Computed values

- gaseous ReS, name: rhenium monosulfide: PBE0-D3(BJ)//ωB97X-D3(BJ) (remark: a ground state's spin is unsure) electronic energy gap (quartet minus sextet) 0.46 eV
- a-InGaZnO4 (cooling rate 3 K/ps), Ga atom (bonded to 4 O; 3.06 Å from the defect) at an O vacancy holding one H (charge -1; as H on metal; the missing O was bonded to 2 Ga and 2 Zn; nearest metals Zn at 1.3 Å, Zn at 1.6 Å, Ga at 2.3 Å, In at 2.8 Å and Ga at 3.2 Å): r2SCAN (remark: such values missed their lab check; a learned potential made the glass; it may ionize in a larger cell; metals trap two of the electrons, and in HSE06 such forms are almost never as stable as charge +1; the sign means little, as η is near 1) ⁷¹Ga quadrupolar coupling constant C_Q -6.4 MHz, asymmetry parameter η of the electric field gradient tensor 1
- reaction SiH3SiH2SiH2* → SiH2SiH2* + SiH3* on Si/Ti-terminated C54-TiSi2(131) (axes a < b < c): rev-vdW-DF2 (remark: the path may not begin at the reactant's pose) Si···Si distance in the TS, breaking bond 2.75 angstrom, magnitude of the TS imaginary frequency with the slab atoms held fixed 174 cm-1, Bader charge on the adsorbate in the transition state (net) -0.84 e, zero-point energy correction to the forward activation energy -0.02 eV
- previously adsorbate-free (100) face of MgO loaded with 2.8 HF per square nanometer, reaction HF(g) → HF(surface, split or whole), lateral cell area of 1.41 nm²: r2SCAN+rVV10 (remark: not checked against measurements; a rebuilt layer, which a real surface needn't reach) ΔE_r averaged over coverage from 0 to this value -1.61 eV, mean energy change of the reaction on going from 0.7 nm⁻² to this coverage -1.76 eV
- Mg–Co pair (neutral atoms, isolated), zero of energy at infinitely separated atoms, lowest electronic state obtained: scalar-relativistic MP2 (remark: not checked against measurements) interaction energy at a separation of 0.15 Å 10957.3 eV, interaction energy at a separation of 0.2 Å 6249.5 eV, interaction energy at a separation of 0.25 Å 3967.8 eV, interaction energy at a separation of 0.3 Å 2644.4 eV, interaction energy at a separation of 0.35 Å 1776.0 eV, interaction energy at a separation of 0.4 Å 1228.1 eV
- 4H-silicon carbide, B-H pair (B_C–H_i), 4H polytype, charge 0, Cs symmetry, local vibrational mode: the highest of 2, mainly a stretch of B-H: r2SCAN fraction of the mode's kinetic energy localized on the defect's H atom 0.92, fraction of the mode's kinetic energy localized on the defect's B atom 0.08, polar angle θ of the displacement relative to c (defect H) 54 degrees
- polar orthorhombic (Pca2_1) Hf0.5Zr0.5O2, Ge on 3.12% of cation sites, uncompensated O vacancies on 1.56% of O sites, mechanically free, single Zr16Hf15GeO63 SQS, monodomain, long axis as 1, polarization as 3, sign of P taken from the fluorite reference: HSE06 (remark: not checked against measurements) piezoelectric charge coefficient (d33) -1.9 pm/V, piezoelectric charge coefficient (d31) -4.0 pm/V, piezoelectric charge coefficient (d32) -2.2 pm/V, piezoelectric charge coefficient (d15) -4.9 pm/V, piezoelectric charge coefficient (d24) 6.5 pm/V, d33,f with in-plane substrate clamping, along c -3.63 pm/V
- clean Ru(0001), trihydrido(trimethylamine)aluminium adsorbed on a full inhibitor layer of aniline (bound by aniline → C6H6N* + ½ H2; 1.9 per nm²), less one molecule per cell,, lateral cell area: 1.57 nm²: r2SCAN+rVV10 shortest Al–Ru distance between the molecule and the surface (Al in the molecule, Ru in the surface) 2.41 angstrom, precursor Al height relative to the top of the undisturbed layer (highest heavy atom) -0.4 angstrom, Bader charge of the adsorbate 0.81 e
- interstitial H at the Σ9 (221)[1-10] STGB in NiAl (CsCl type), energetically preferred site, 0.74 nm² of boundary area per solute atom: r2SCAN shortest H-Ni distance from the solute 1.60 angstrom, shortest H-Al distance from the solute 2.01 angstrom, QTAIM charge of the H solute -0.61 e, Voronoi volume of the H solute 7.8 Å³
- amorphous indium gallium zinc oxide with an atomic ratio of In:Ga:Zn = 1:3:6, Zn atom (neighbours O at 1.94, 1.95 and 1.96 Å; H at 1.75 Å; nearest metal Ga at 2.88 Å; 1.75 Å from the defect) at interstitial H (charge 0; as H on metal; nearest metals Zn at 1.7 Å, Zn at 1.7 Å, Ga at 2.8 Å, Zn at 2.8 Å and Zn at 3.1 Å): LAK on r2SCAN geometries (remark: a learned potential made the glass; the structure isn't a minimum in HSE06; this form is never the stable one in HSE06) s-projected atomic spin population (PAW sphere) -0.006 electrons, n_p↑ − n_p↓ within the atomic PAW sphere 0.014 electrons, d spin density integrated over the atom's PAW sphere 0.046 electrons
- non-crystalline LaAlO3, reaction La-O + NH3 → La-NH2 + H-O of one molecule with one La-O bond, at one 2.45 Å bond picked as typical, with the attacked La bonded to 6 O, and the leaving O to 1 Al and 3 La at angles of 99°, 112° and 121° to the bond, with the molecule beside it, before it reacts: r2SCAN+rVV10 (remark: a learned potential made the glass; other bonds change too) leaving-group distance d(La–O_lg) at the attacked La 2.52 angstrom, separation between the La under attack and the incoming molecule's N 2.58 angstrom, r(N_mol···H_transferred) 1.03 angstrom, distance between the leaving O and the transferred H 2.56 angstrom
- gamma-indium monoselenide, H atom occupying a Se lattice site, Wyckoff 3a site, 3-fold coordinated by In, mean neighbour distance 2.65 Å: HSE06 (remark: this method missed its lab check) transition level (+/-) above E_v 0.75 eV, transition level (+/-) below E_c 0.41 eV